MoCrAsP3 [#8] by r2SCAN+rVV10 → DOS within ~0.4 eV of EF 0.344 states/eV per atom, ΔH_mix relative to MoCrAs4 (Cm) and MoCrP4 (Cm) 33.57 meV atom⁻¹
LaScCu4 [#65], cobalt replacing copper, 1-in-16 replacement by r2SCAN+rVV10 → DOS within ~0.4 eV of EF 0.653 states/eV per atom